With r2SCAN+rVV10 shifted to the HSE06 gap, we obtain for NpS<sub>4</sub>SnTl<sub>2</sub> (P2/m, no. 10) a refractive index at 589 nm (at 47° from c) of 3.21, a refractive index at 589 nm (at 30° from a) of 3.29 and a refractive index at 589 nm (along b) of 3.34.